Task: estimate the RPBE//rev-vdW-DF2 result for the reaction Rh(acac)(cod)* → Rh(CH3C(O)CHC(CH2)O)(cod)* + H* on Rh(111) precovered with 5.7 CO per nm² (1.57 nm² cell, acac: acetylacetonate, cod: 1,5-cyclooctadiene).
Answer: TS energy shift, covered minus clean surface, gas-referenced 0.78 eV

Task: estimate the rev-vdW-DF2 result for the reaction N2H4* → 2 NH2* on Ru(10-15) precovered with 2.4 Me-amd per nm² (1.69 nm² cell, Me-amd: N,N'-dimethylacetamidinate) (remark: this method missed its lab check on clean surfaces' barriers; the clean surface's cell may differ in width).
Answer: TS energy shift, covered minus clean surface, gas-referenced 0.64 eV

Q: What does RPBE//rev-vdW-DF2 give for the reaction HI* → H* + I* on Mo(110) precovered with 1.7 PhEt per nm² (1.75 nm² cell, PhEt: ethylbenzene) (remark: the search may have missed a lower arrangement of the layer; the clean surface was searched harder than the layer; the saddle is mainly another motion than the bond's breaking; the clean surface's cell may differ in width; the clean surface's value is doubtful)?
A: The TS energy shift, covered minus clean surface, gas-referenced is 0.29 eV.

Q: What does optB88-vdW//rev-vdW-DF2 give for the Langmuir–Hinshelwood step Ir(CH2CHCH2)3* + O* → Ir(CH2CHCH2)2(CH2CCH2)* + OH* on the (111) surface of Ir precovered with 7.4 O per nm² (slab cell with a surface area of 1.61 nm²) (remark: the same calculation in rev-vdW-DF2 missed its lab check on clean surfaces' barriers; the barrier may be too low, as DFT didn't follow the whole path; it binds differently on the clean surface; the clean surface's cell may differ in width)?
A: The TS energy shift, covered minus clean surface, gas-referenced is 0.21 eV.

Q: What does r2SCAN+rVV10//rev-vdW-DF2 give for SiH2Cl2* → SiHCl2* + H* over Si-terminated CoSi2(111) in the presence of 0.7 iPr-DAD per nm² (1.49 nm² cell, iPr-dad: 1,4-diisopropyl-1,4-diazabutadiene) (remark: the same calculation in rev-vdW-DF2 missed its lab check on clean surfaces' barriers; the saddle is mainly another motion than the bond's breaking; the clean surface's cell may differ in width; the clean surface's value is doubtful)?
A: The TS energy shift, covered minus clean surface, gas-referenced is -0.09 eV.

Task: estimate the r2SCAN+rVV10//rev-vdW-DF2 result for dissociation of adsorbed OH into adsorbed H and O on Si-terminated Mo3Si(110) precovered with 17.7 O per nm² (slab cell with a surface area of 1.35 nm²) (remark: the same calculation in rev-vdW-DF2 missed its lab check on clean surfaces' barriers; the layer has a lower arrangement that the search missed; the barrier may be too high, as the path starts above the reactants' lowest state; the surface itself rearranges; counts from the reactant's rearranged layer; the top may be too high, as its layer is in a higher form than the reactant's; may include a further rebuilding of the surface).
Answer: TS energy shift, covered minus clean surface, gas-referenced -0.46 eV

Task: estimate the RPBE//rev-vdW-DF2 result for dissociation of adsorbed Ni(CH2CHCH2)2 into Ni(CH2CHCH2)(CH2CHCH)* and H* on Si-terminated NiSi2(111) bearing 5.2 CH2CHCH2 per nm² (slab cell with a surface area of 1.15 nm²) (remark: the layer has a lower arrangement that the search missed; the layer rearranges into a higher form than its reference, and a lower one may exist; the search may have missed a lower arrangement of the layer; it binds differently on the clean surface).
Answer: TS energy shift, covered minus clean surface, gas-referenced 3.51 eV